DFT (PBEsol) gives Ar solute substituting for W at the screw dislocation with Burgers vector 1/2⟨111⟩ in cubic W (Im-3m) (1/2⟨111⟩ dislocation, line along ⟨111⟩, one defect every 8.2 Å along the dislocation) a distance from Ar to its nearest atom (at the core) of 2.56 Å, a Löwdin charge of Ar (at the core) of 0.46 e, a distance of its best site from the core's centre of 1.2 Å and an excess Voronoi volume of its best site in the clean core of 3.4 %.